DFT results

| Compound | Case | Theory | Closest C···Mo contact, C of the molecule to Mo of the surface [angstrom] | Maximum C-H bond strain in the molecule on adsorption [%] |
|---|---|---|---|---|
| bare Mo(110) slab | triethylaluminium adsorbed, 1.12 nm² supercell | r2SCAN+rVV10 | 2.57 | 4 |